HSE06 hybrid DFT gives trigonal C6Si4VW in P3m1 (remark: doubtful: it includes the strain energy of another functional's geometry) a formation energy from the elements of 0.04 eV/atom.

HSE06+D3(BJ) gives triclinic C18H15BrF3NO in P1 a calculated E_g^dir of 4.586 eV.

r2SCAN meta-GGA predicts that tetragonal Fe6IrNb in P4/mmm has a calculated electronic band gap of 0.00 eV.

r2SCAN meta-GGA predicts that TiTaPt2AlCu3 in Pmm2 (-3% biaxial strain in the (001) plane, other dimensions held) has a DOS within ~0.2 eV of E_F of 0.577 states/eV per atom and an average in-plane normal stress (+ tensile, − compressive) of -13.88 GPa.

vdW-DF-cx predicts that tetragonal AuPt3Y2 in P4mm (remark: doubtful) has a DOS within ~0.2 eV of E_F of 0.429 states/eV per atom.

DFT (PBEsol) gives tetragonal CuGa8NiRh6 in I4/mmm a ρ_calc of 10.19 g/cm³, a mean nearest-neighbour distance of 2.565 angstrom, a unit-cell parameter a of 4.200 angstrom, a c-axis length of 23.98 angstrom and an average nearest-neighbor distance at the 8-coordinate Ni site of 2.532 angstrom.

r2SCAN+D3(BJ) gives trigonal O6Se2Zr in P-3m1 a hole conductivity effective mass (directional harmonic mean) of 1.949 mₑ.

HSE06 hybrid DFT predicts that Cu2NiSn3 in Cmmm (remark: without LO-TO splitting) has a highest Γ-point phonon frequency of 204 1/cm.

DFT (PBEsol) gives trigonal O3Sr2Y in P-3m1 (P3m1 order with 17% unlike pairs) a formation energy from the elements of -2.84 eV/atom.

DFT (PBEsol) gives tetragonal Al5Rh2Ta in I4/mmm an incompressibility of 160 GPa.

DFT (PBEsol) gives monoclinic La5Sn4 in C2/m (remark: without LO-TO splitting) a highest Γ-point phonon frequency of 154 1/cm.

HSEsol predicts that monoclinic S3Sb4Se2 in C2/c has a calculated E_g^dir of 0.967 eV and a median optical transition energy E_med of 3.849 eV.

DFT (PBEsol) predicts that rhombohedral CGe11Si2 in R3m has a DOS within ~0.4 eV of E_F of 0.077 states/eV per atom.

r2SCAN meta-GGA gives AgBC4N4 in P-43m (-1.6% uniaxial strain along [001]) a conduction-band effective mass of 2.55 mₑ.

DFT (PBEsol) gives monoclinic Ba2Bi2O7 in C2/m (remark: doubtful) a hole conductivity effective mass (directional harmonic mean) of 2.343 mₑ.

N12 predicts that orthorhombic ordered CuSn0.5Si0.5P2 in Fmm2 (remark: doubtful: it includes the strain energy of another functional's geometry) has an energy relative to the I-4 ordering of -9.956 meV/atom.